Simulation summary

TaVIr2 [I-4m2]; rMS-RPBEl; E_form -0.51 eV/atom